Formula, Symmetry, Theory, Result, observed
Na3CaFe2(PO4)3, No. 167, "HSE06, on the structure from r2SCAN+U, of the electrons alone, at long wavelengths", birefringence 0.003, -
cubic PbHfO3, No. 221, "r2SCANh, of the electrons alone, at long wavelengths", birefringence 0.000; refractive index 2.381, -
ScGaO3, No. 161, "r2SCAN, of the electrons alone, at long wavelengths", birefringence 0.049; refractive index 2.067, -
HfTi3O8, No. 3, "HSE06, of the electrons alone, at long wavelengths", birefringence 0.156; refractive index 2.315, -
CaMn(CO3)2, No. 148, "HSE06, on the structure from r2SCAN+U, of the electrons alone, at long wavelengths", birefringence 0.189; refractive index 1.666, "size of the birefringence = 0.19 (kutnahorite, at 589 nm), refractive index = 1.536 (single crystal, at 589 nm, along c)"
Li2C6H2O4·2H2O, No. 12, "r2SCAN, of the electrons alone, at long wavelengths", birefringence 0.097; refractive index 1.754, -
RaLuAcTiO6, No. 216, "PBE0, of the electrons alone, at long wavelengths", birefringence 0.000; refractive index 2.134, -
BeGaAsTe, No. 31, "r2SCAN, of the electrons alone, at long wavelengths", birefringence 0.045; refractive index 2.997, -
CuTa3O8, No. 72, "r2SCANh, of the electrons alone, at long wavelengths", birefringence 0.083; refractive index 2.342, -
NaCaBrCl4, No. 62, "HSEsol, of the electrons alone, at long wavelengths", birefringence 0.495; refractive index 1.672, -
KYSnS4, No. 2, "HSEsol, of the electrons alone, at long wavelengths", birefringence 0.510; refractive index 2.126, -
SrTi2O5, No. 65, "r2SCAN, of the electrons alone, at long wavelengths", birefringence 0.354; refractive index 2.470, -
IrAsS3, No. 62, "HSE06+D3, of the electrons alone, at long wavelengths", birefringence 0.339; refractive index 3.567, -
Al2Zr5O13, P2/m, "r2SCANh, of the electrons alone, at long wavelengths", birefringence 0.390; refractive index 1.701, -
CdTiO3, Pna21, "r2SCANh, of the electrons alone, at long wavelengths", birefringence 0.045; refractive index 2.383, -
GaVO4, P-1, "r2SCAN+U, of the electrons alone, at long wavelengths", birefringence 0.038; refractive index 1.972, -
LiNbO3-type ZnTiO3, R3c, "r2SCANh, of the electrons alone, at long wavelengths", birefringence 0.135; refractive index 2.265, -
BaRe2O8, No. 147, "r2SCAN, of the electrons alone, at long wavelengths", birefringence 0.008; refractive index 1.597, -
Ca2AlVO6, No. 14, "r2SCAN+U, of the electrons alone, at long wavelengths", birefringence 0.017; refractive index 2.361, -
BaLaScZrO6, No. 12, "r2SCAN, of the electrons alone, at long wavelengths", birefringence 0.062; refractive index 2.145, -